crystal & space group & case & method & remark & result \\
\hline
ScAg$_2$Ga$_2$ & I4/mmm & in the unit cell of YAg$_2$Ga$_2$ & HSE12s & - & density of states within about 0.2 eV of the Fermi energy 0.438 states/eV per atom \\
Au$_2$In & Fd$\bar{3}$m & - & DFT-PBEsol & doubtful & density of states within about 0.2 eV of the Fermi energy 0.449 states/eV per atom \\
Y$_2$AgSi & Amm2 & - & DFT-r2SCAN & - & density of states within about 0.2 eV of the Fermi energy 0.627 states/eV per atom; average Fermi velocity 2.838 10⁵ m/s; Drude ħω_p (rms average over x, y and z) 2.556 eV; product of resistivity and electron mean free path, averaged over directions 29.22 10⁻¹⁶ Ω m² \\
LaPdZnGe2 & I-4m2 & - & DFT-r2SCAN & - & density of states within about 0.2 eV of the Fermi energy 0.243 states/eV per atom \\
Re$_2$CoSn$_3$ & Cmmm & in the unit cell of Mn$_2$CoSn$_3$ & DFT-r2SCAN & doubtful: the cells may be in different spin or electronic states, so their differences needn't come from the stated change & density of states within about 0.2 eV of the Fermi energy 0.727 states/eV per atom \\
Hf2TaMo3 & P4mm & - & HSEsol & - & density of states within about 0.2 eV of the Fermi energy 0.758 states/eV per atom \\
ZrRuAg$_2$ & I4/mmm & - & MS2 & - & density of states within about 0.2 eV of the Fermi energy 0.420 states/eV per atom; average Fermi velocity 3.407 10⁵ m/s \\
Ta$_3$Pd$_2$ & I4/mmm & (001) in-plane biaxial strain of +2%, no out-of-plane cell relaxation & DFT-PBEsol & - & density of states within about 0.2 eV of the Fermi energy 0.729 states/eV per atom; E$_{strain}$ 19.13 meV per atom; mean in-plane stress σ$_∥$ (positive = tensile) 8.910 GPa \\
FeSi & Pm$\bar{3}$m & (110)-plane biaxial strain: +1% & DFT (LDA) & doubtful: the average over energy may be far from the value at the Fermi level itself, and can even change the other way & density of states within about 0.2 eV of the Fermi energy 0.368 states/eV per atom \\
Y$_3$Sb$_2$Te & P$\bar{3}$m1 & - & TM & - & density of states within about 0.2 eV of the Fermi energy 0.294 states/eV per atom \\
ScAgGa & P$\bar{6}$m2 & uniaxially strained by +1.5% along [1$\bar{1}$00], zero transverse strain & DFT-r2SCAN & - & density of states within about 0.2 eV of the Fermi energy 0.695 states/eV per atom; average Fermi velocity 4.343 10⁵ m/s; E$_{strain}$ 2.442 meV per atom; uniaxial stress (tension positive) 2.732 GPa \\
TaSi3C4 & R3m & - & OFR2 & - & density of states within about 0.2 eV of the Fermi energy 0.323 states/eV per atom \\
Ca$_2$Cu$_3$Sn & R$\bar{3}$m & - & DFT-r2SCAN & - & density of states within about 0.2 eV of the Fermi energy 0.435 states/eV per atom; Drude ħω_p (rms average over x, y and z) 4.881 eV; in-plane Drude plasma frequency 4.379 eV; bare c-axis plasma frequency ω$_p$,c 5.754 eV; product of resistivity and electron mean free path, averaged over directions 14.40 10⁻¹⁶ Ω m²; basal-plane resistivity scaling figure of merit (ρ$_{0λ}$) 16.97 10⁻¹⁶ Ω m² \\
AlB2-type VB$_2$ & - & - & DFT-r2SCAN & - & density of states within about 0.2 eV of the Fermi energy 0.383 states/eV per atom; average Fermi velocity 5.097 10⁵ m/s \\
TaAu & P4/nmm & uniaxial [100] strain of +1.2% & AM05 & - & density of states within about 0.2 eV of the Fermi energy 0.769 states/eV per atom; average Fermi velocity 5.139 10⁵ m/s \\
SnWS$_3$Se & P3m1 & - & LAK & - & density of states within about 0.2 eV of the Fermi energy 0.247 states/eV per atom \\
Sc$_4$As$_3$Te & Cmmm & - & DFT-PBEsol & - & density of states within about 0.2 eV of the Fermi energy 0.276 states/eV per atom; Voigt–Reuss–Hill shear modulus 55.95 GPa; Young's modulus (Voigt–Reuss–Hill average) 138.4 GPa; ν$_H$ 0.236; longitudinal wave velocity of the polycrystalline aggregate 5.538 km/s; v$_t$ (polycrystal) 3.254 km/s \\
B2 RuAl & Pm-3m & -1.5% biaxial strain in the (110) plane & vdW-DF3-opt2 & - & density of states within about 0.2 eV of the Fermi energy 0.772 states/eV per atom; average Fermi velocity 5.652 10⁵ m/s; E$_{strain}$ 7.995 meV per atom; mean in-plane stress σ$_∥$ (positive = tensile) -6.598 GPa \\
Ca$_2$RhNiZn & Imm2 & - & v2-sregTM & - & density of states within about 0.2 eV of the Fermi energy 0.457 states/eV per atom \\
MgYRhCu & F$\bar{4}$3m & - & DFT-r2SCAN & - & density of states within about 0.2 eV of the Fermi energy 0.587 states/eV per atom; average Fermi velocity 5.784 10⁵ m/s; Drude ħω_p (rms average over x, y and z) 5.721 eV; product of resistivity and electron mean free path, averaged over directions 9.267 10⁻¹⁶ Ω m² \\
MgMnPt$_{4}$Au$_{2}$N$_{2}$ & I4/mmm & on the lattice of MgMnNi4Au2N2 & DFT-HSE06 & - & density of states within about 0.2 eV of the Fermi energy 0.265 states/eV per atom; spin polarisation near the Fermi level -9.40 %; largest on-site spin moment 3.340 Bohr magnetons \\
SnGe$_2$C & R3m & (0001) in-plane biaxial strain of +2%, no out-of-plane cell relaxation & DFT-HSE06 & - & density of states within about 0.2 eV of the Fermi energy 0.026 states/eV per atom \\
Li2AgZn & P4/mmm & at 6 GPa & LDA (VWN) & - & density of states within about 0.2 eV of the Fermi energy 0.298 states/eV per atom \\
MgPdZn$_2$ & I4/mmm & - & r2SCAN-L & - & density of states within about 0.2 eV of the Fermi energy 0.227 states/eV per atom; average Fermi velocity 9.983 10⁵ m/s; Drude ħω_p (rms average over x, y and z) 6.633 eV; in-plane Drude plasma frequency 7.260 eV; bare c-axis plasma frequency ω$_p$,c 5.154 eV; product of resistivity and electron mean free path, averaged over directions 12.20 10⁻¹⁶ Ω m² \\